Computed values

Formula & Space group & System & Theory & Remark & Result \\
\hline
rhombohedral AlScN$_2$(11$\bar{2}$0) slab & R$\bar{3}$m, No. 166 & 7.6 Å film & SCAN & - & electron affinity 3.10 eV \\
pyrite-type SnO2 & Pa-3 & (001) surface, 10.2 Å film & PBE & doubtful: it includes the strain energy of another functional's geometry & surface energy 1.46 J/m² \\
monoclinic BiSbTe$_3$ & P2/m, No. 10 & isolated sheet, 1 layer & PBE+D3(BJ) & - & ionization potential 5.10 eV \\
monoclinic NbAsP(100) slab & C2/m, No. 12 & 12.1 Å film & PET-OMat-S+D3(BJ) (machine-learned potential) & - & surface energy 1.80 J/m² \\
SiGe7 & P-43m & - & PW91 & doubtful: it includes the strain energy of another functional's geometry & energy of mixing from Ge and Si in the Fd-3m structure 10.05 meV/atom \\
orthorhombic NiGe & Pnma & (100) surface, 10.5 Å film & LDA & - & surface energy 2.21 J/m² \\
orthorhombic Al$_2$Ti(010) slab & Cmmm, No. 65 & 18.1 Å film & PBEsol & - & work function 4.33 eV \\
orthorhombic V$_3$GeN & Cmcm, No. 63 & substitutional C on the N site, 1 in 6 & LDA & - & density of states within about 0.4 eV of the Fermi level 0.797 states/eV per atom \\
wurtzite ZnS & P63mc & (11-20) surface, 5.7 Å film & Stillinger-Weber (force field) & - & surface energy 1.19 J/m² \\
ordered HfSe$_{0.5}$S$_{0.5}$Te & - & 2D form & PBEsol & doubtful: it includes the strain energy of another functional's geometry & energy of mixing from HfSeTe and HfSTe as such sheets -0.838 meV/atom \\
W2PtAl5 & P4/mmm & Ge substituting for Al (next to 8 Al and 4 W), 1 in 20 & PBEsol & doubtful: the average over energy may be far from the value at the Fermi level itself, and can even change the other way & density of states within about 0.4 eV of the Fermi level 0.544 states/eV per atom \\
hexagonal MoZrN$_2$(11$\bar{2}$0) slab & P$\bar{6}$m2, No. 187 & 7.4 Å film & LDA & - & density of states within about 0.2 eV of the Fermi level 0.597 states/eV per atom \\